Simulation summary

intermetallic FePtNi2 (100) surface (space group I4/mmm), 3.6 Å slab / DFT (PBEsol) / surface formation energy 2.50 J/m2
potassium lutetium oxide KLuO2 (space group R-3m), (11-20) surface, 6.7 Å slab / GAM (remark: doubtful: it includes the strain energy of another functional's geometry) / surface formation energy 1.06 J/m2